First-principles data

r2SCAN+rVV10 with HSE06 band edges gives P63mc AlN(11-20) on Pnma YScO3(110) a valence band offset of AlN with respect to YScO<sub>3</sub> of 1.07 eV and a conduction band offset of AlN with respect to YScO<sub>3</sub> of 0.415 eV.
r2SCAN+rVV10 gives the orthorhombic SiS<sub>2</sub> (010)/cubic SrTiO<sub>3</sub> (100) interface an interfacial work of separation of 0.420 J m-2, a shortest nearest-neighbour distance across the interface of 2.82 Å and an interface dipole potential step ΔV of -0.940 eV.
r2SCAN+rVV10 predicts that the body-centered tetragonal In (101)/rhombohedral Ba<sub>2</sub>NF (10-14) interface (remark: this method failed a lab check: work of separation) has an interfacial work of separation of 1.06 J m-2.
r2SCAN+rVV10 gives the cubic ScAs (100)/hexagonal InN (10-10) interface a shortest nearest-neighbour distance across the interface of 1.99 Å and an interface dipole potential step ΔV of -0.243 eV.
r2SCAN+rVV10 gives R-3c Fe2O3(0001) on P3121 GaPO4(0001) a shortest nearest-neighbour distance across the interface of 1.82 Å and an interface dipole potential step ΔV of -3.91 eV.
r2SCAN+rVV10 with HSE06 band edges gives a bilayer with CdI<sub>2</sub> on top of In2Se3-oct (remark: this method failed a lab check: barrier for holes) a valence band offset of In<sub>2</sub>Se<sub>3</sub>-oct with respect to CdI<sub>2</sub> of -0.204 eV.
r2SCAN+rVV10 with HSE06 band edges predicts that tetragonal ZrO<sub>2</sub> (100) on orthorhombic V<sub>2</sub>MoO<sub>8</sub> (010) has a valence band offset of ZrO<sub>2</sub> with respect to V<sub>2</sub>MoO<sub>8</sub> of -0.419 eV and a conduction band offset of ZrO<sub>2</sub> with respect to V<sub>2</sub>MoO<sub>8</sub> of 3.33 eV.
r2SCAN0 predicts that HfBe<sub>2</sub>F<sub>8</sub> (P4/nnc) has a magnetic moment per atom of 0.00 Bohr magnetons per atom.
r2SCAN+rVV10 with HSE06 band edges gives monoclinic ZnWO<sub>4</sub> (010) on SiO<sub>2</sub> (001) (I-42d) a valence band offset of ZnWO<sub>4</sub> with respect to SiO<sub>2</sub> of -0.0604 eV and a conduction band offset of ZnWO<sub>4</sub> with respect to SiO<sub>2</sub> of -3.54 eV.
r2SCAN+rVV10 with HSE06 band edges predicts that orthorhombic LaInO<sub>3</sub> (110) on monoclinic AlGa<sub>3</sub>N<sub>4</sub> (010) [wurtzite (11-20)] has a valence band offset of LaInO<sub>3</sub> with respect to AlGa<sub>3</sub>N<sub>4</sub> of -0.670 eV and a conduction band offset of LaInO<sub>3</sub> with respect to AlGa<sub>3</sub>N<sub>4</sub> of -0.0527 eV.
r2SCAN+rVV10 with HSE06 band edges gives a tetragonal V<sub>3</sub>B<sub>2</sub> (100)/hexagonal ZnO (10-10) Schottky contact (remark: this method failed a lab check: a barrier's change between two metals on one substrate) an electron Schottky barrier of -0.184 eV and a hole Schottky barrier of 2.71 eV.
r2SCAN+rVV10 predicts that Na(110) on TiAl-ended Ti3AlC(001) (antiperovskite structure) has an interfacial work of separation of 1.06 J m-2, a metal–substrate work of adhesion W<sub>a</sub> (not exceeding 2σ_metal) of 0.526 J m-2, a Young contact angle θ<sub>Y</sub> of 0 ° and an interface distance d<sub>int</sub> of 2.79 Å.
r2SCAN+rVV10 with HSE06 band edges gives a fcc Ag (100)/trigonal La<sub>2</sub>O<sub>2</sub>S (0001) Schottky contact (remark: this method failed a lab check: a barrier's change between two metals on one substrate) an electron Schottky barrier of 1.81 eV and a hole Schottky barrier of 2.27 eV.
r2SCAN+rVV10 gives the fcc Cu (110)/orthorhombic Pd<sub>3</sub>S (110) interface an interfacial work of separation of 3.48 J m-2, a shortest nearest-neighbour distance across the interface of 2.26 Å and a V<sub>CPD</sub> of -0.550 eV.
r2SCAN+rVV10 with HSE06 band edges predicts that a fcc Au (100)/orthorhombic PbBr<sub>2</sub> (100) Schottky contact, coincidence cell 3 (remark: this method failed a lab check: a barrier's change between two metals on one substrate) has an electron Schottky barrier of 0.742 eV and a hole Schottky barrier of 2.77 eV.
DFT (r2SCAN) predicts that Sc<sub>2</sub>B<sub>2</sub>O (Amm2) has a mean atomic volume of 12.3 Å³/atom.
r2SCAN+rVV10 with HSE06 band edges predicts that Fm-3m Co2MnSi(110) on F-43m ZnS(110) (remark: this method failed a lab check: a barrier's change between two metals on one substrate) has an electron Schottky barrier of 0.475 eV and a hole Schottky barrier of 2.93 eV.
r2SCAN+rVV10 with HSE06 band edges predicts that Pnma SnS(100) on P21/m In6S7(101), fit 3 has a valence band offset of SnS with respect to In<sub>6</sub>S<sub>7</sub> of 0.158 eV and a conduction band offset of SnS with respect to In<sub>6</sub>S<sub>7</sub> of 0.682 eV.
r2SCAN+rVV10 with HSE06 band edges predicts that the MoSi<sub>2</sub> (110)/1L-InSe contact (remark: this method failed a lab check: a barrier's change between two contacts, against spectra) has an electron Schottky barrier of 0.232 eV and a hole Schottky barrier of 2.18 eV.
r2SCAN+rVV10 gives Cr (110) on top of VN (110) an interfacial work of separation of 4.19 J m-2, a metal–substrate work of adhesion W<sub>a</sub> (not exceeding 2σ_metal) of 4.19 J m-2, a Young contact angle θ<sub>Y</sub> of 70.3 ° and an interface distance d<sub>int</sub> of 1.79 Å.
r2SCAN+rVV10 gives Ir (001) on top of baddeleyite-type HfO<sub>2</sub> (001) (remark: this method failed a lab check: a work of adhesion's change between two substrates) an interfacial work of separation of 2.08 J m-2, a metal–substrate work of adhesion W<sub>a</sub> (not exceeding 2σ_metal) of 2.08 J m-2 and a Young contact angle θ<sub>Y</sub> of 115 °.
r2SCAN+rVV10 with HSE06 band edges gives trigonal SiO<sub>2</sub> (10-10) on wolframite InNbO<sub>4</sub> (010) a valence band offset of SiO<sub>2</sub> with respect to InNbO<sub>4</sub> of 0.429 eV and a conduction band offset of SiO<sub>2</sub> with respect to InNbO<sub>4</sub> of 3.42 eV.
r2SCAN+rVV10 predicts that Mg<sub>2</sub>Sc<sub>2</sub>N (R-3m) has a DFT (r2SCAN+rVV10) work of adhesion to the magnesium (0001) surface of 2.42 J m-2 and a r2SCAN+rVV10 wetting ratio with Mg(0001) of 1.71.
r2SCAN+rVV10 predicts that the MAX-phase Ti<sub>2</sub>AlN (0001)/cubic ZnS (111)B interface, coincidence cell 3 (remark: this method failed a lab check: work of separation) has an interfacial work of separation of 3.54 J m-2.